- InNiNb in F-43m: r²SCAN energy separation between the two highest valence bands 0.00 eV